Q: What does HSE06 ΔSCF on r2SCAN+rVV10 geometries give for a surface Hf atom (bonded to 6 O, and to S of the adsorbate; 3.3 Å below the adsorbate-free surface's top heavy atom) beside intact adsorbed HexSH on amorphous HfO2 with 6.7 OH per nm² (coverage 0.84 per nm²) (remark: its lab check passed, but had no case like this; one small patch, and a learned potential made the glass; less sure for a transition metal in a compound)?
A: The binding energy offset of the hafnium 4f7/2 photoemission peak from the substrate's own peak is 0.20 eV.